## Ba2CoNbO6 (I4/mmm)
r2SCAN+U results
mass per unit volume: 6.51 g/cm3
energy above the lowest-energy combination of other phases: 19 meV/atom

## TaCBr (R-3m, #166), spin-paired calculation
r2SCAN+rVV10 results
mass per unit volume: 8.42 g/cm3
E_coh: 6.37 eV/atom
electronic density of states at the Fermi level N(E_F): 0.03 per eV per atom

## Ni3Fe9O16 (P2)
r2SCAN+U results
mass per unit volume: 5.26 g/cm3
energy above the lowest-energy combination of other phases: 16 meV/atom

## NiZn2Ga2 intermetallic (Fmmm, #69)
r2SCAN meta-GGA results
mass per unit volume: 6.62 g/cm3
E_coh: 2.74 eV/atom
electronic density of states at the Fermi level N(E_F): 0.48 per eV per atom

## cesium strontium tantalum oxide (Cs2SrTa2O7) (I4/mmm, #139)
r2SCAN+rVV10 results
mass per unit volume: 7.21 g/cm3
energy above the lowest-energy combination of other phases: -37 meV/atom
E_coh: 6.37 eV/atom

## triiron silicide (Pm-3m, #221)
GGA-PBE results
mass per unit volume: 7.13 g/cm3
energy above the lowest-energy combination of other phases: 61 meV/atom
E_coh: 5.08 eV/atom
electronic density of states at the Fermi level N(E_F): 0.71 per eV per atom
lab value: Fe3Si (D0_3, Fm-3m): density 7.182 g/cm³ (X-ray)

## spinel Cu2GeO4 (I41/amd)
r2SCAN+rVV10 results
mass per unit volume: 5.92 g/cm3
energy above the lowest-energy combination of other phases: 43 meV/atom
E_coh: 4.61 eV/atom

## FeTiGeO5 (Cc, #9)
r2SCAN+U results
mass per unit volume: 4.37 g/cm3
energy above the lowest-energy combination of other phases: 43 meV/atom

## gold(III) oxide chloride (R-3, #148)
r2SCAN meta-GGA results
mass per unit volume: 7.08 g/cm3
energy above the lowest-energy combination of other phases: -29 meV/atom
E_coh: 2.81 eV/atom

## silver iron chloride (Ag3FeCl6) (R3, #146)
r2SCAN+rVV10 results
mass per unit volume: 4.49 g/cm3
E_coh: 3.09 eV/atom

## CaBeSi (P63/mmc)
r2SCAN meta-GGA results
mass per unit volume: 2.25 g/cm3
E_coh: 3.91 eV/atom
electronic density of states at the Fermi level N(E_F): 0.211 per eV per atom

## barium cobalt ruthenium oxide (Ba2CoRuO6) (P6_3mc, #186)
r2SCAN+U results
mass per unit volume: 6.68 g/cm3

## Bi4Si3O12 (I-43m)
r2SCAN meta-GGA results
mass per unit volume: 7.28 g/cm3
E_coh: 5.03 eV/atom
lab value: Bi4Si3O12 (eulytite, I-43d): density 6.6 g/cm³

## dizirconium silicide (Pnma, #62), spin-paired calculation
r2SCAN meta-GGA results
mass per unit volume: 5.87 g/cm3
E_coh: 6.05 eV/atom
electronic density of states at the Fermi level N(E_F): 0.869 per eV per atom
lab value: Zr2Si (I4/mcm): density 5.8 g/cm³

## copper thiochromite (Pnnm, #58)
GGA-PBE results
mass per unit volume: 3.90 g/cm3
energy above the lowest-energy combination of other phases: 161 meV/atom
E_coh: 3.91 eV/atom
electronic density of states at the Fermi level N(E_F): 0.27 per eV per atom

## phosphorus nitride imide (C2, #5)
GGA-PBE results
mass per unit volume: 1.72 g/cm3
E_coh: 4.39 eV/atom